{"formula": "diamond cubic Si", "sg": "Fd-3m", "case": "Mg on Si's site, charge -1, spin 1/2, about C3v symmetry, nucleus: Si with 4 Si at 2.35 to 2.36 Å, 3.65 Å from the atom with the most spin, mean of 3 alike", "xc": "DFT-HSE06", "remark": "the isotropic part lacks core polarization", "isotropic ²⁹Si hyperfine coupling a [MHz]": -21.3, "axial ²⁹Si hyperfine coupling b (A∥ = a + 2b) [MHz]": -4.95}